Simulation summary

1. lakargiite (calcium zirconate): DFT (PBEsol) maximum atomic displacement around the self-trapped electron 0.000 Å